Within PBEsol on HSE06 geometries, the Fe<sub>Si</sub> defect in zinc-blende Si<sub>0.5</sub>Ge<sub>0.5</sub> (F-43m, cubic) (an ordered alloy, charge 0, spin 2, about C3v symmetry, nucleus: Ge with 3 Si at 2.38 to 2.41 Å and 1 Fe at 2.43 Å, 2.43 Å from the atom with the most spin, mean of 3 alike) (remark: not a gapped ground state in this method; the isotropic part lacks core polarization) is found to have an a<sub>iso</sub>(⁷³Ge) of -3.88 MHz and a b(⁷³Ge) (hyperfine tensor with A∥ = a + 2b) of -1.06 MHz.
The Rh<sub>Ge</sub> defect in rutile GeO<sub>2</sub> (charge +1, spin 1, about D2h symmetry, nucleus: Ge with 6 O at 1.87 to 1.95 Å, 3.47 Å from the atom with the most spin, mean of 4 alike) was studied in PBEsol on HSE06 geometries (remark: the isotropic part lacks core polarization), where its a<sub>iso</sub>(⁷³Ge) equals 1.16 MHz and its b(⁷³Ge) (hyperfine tensor with A∥ = a + 2b) equals -0.02 MHz.